Calculated properties

Compound; Space group; System; Functional; Result; measured
Si; -; under 1.5 GPa; DFT (PBE); compression modulus 96 GPa; Si (Fd-3m) at ambient pressure: bulk modulus = 99 GPa (experimental reference value)
ordered InP0.625Sb0.375; Pm; -; PET-MAD-S 1.6 (machine-learned potential); elastic Debye temperature θD 240.0 K; -
NaAu2; Fd-3m; -0.5% biaxial strain in the (001) plane; DFT (PBE); "density ρ 11.11 g/cc; mean nearest-neighbour (NN) spacing 2.955 Å; minimum first-shell coordination distance d_min of Na 3.279 Å; maximum first-shell Na–neighbour separation r_max 3.434 Å; (001) out-of-plane strain 0.614 %"; -
CaBe2Ge2-type SrPt2As2; -; (001) biaxial strain, ε = -1.5%; DFT (PBEsol); volume 19.4 Å³/atom; -
ordered Ga0.25Al0.75Sb; P-4m2; -; PET-MAD-S 1.6 (machine-learned potential); compression modulus 51 GPa; -
beta-quartz SiO2; -; ε_[0001] = +3%, uniaxial; DFT-LDA; calculated Eg 5.40 eV; unstrained SiO2 (phase not stated): band gap = 9.0 eV (300 K)
spinel FeCo2S4; -; -; MACE-MPA-0 (machine-learned potential); E_f -0.43 eV per atom; -
Ag3 Ni1; P4/mmm; ε_[110] = -1.5%, uniaxial; WC; average Fermi velocity 5.393 10⁵ m/s; -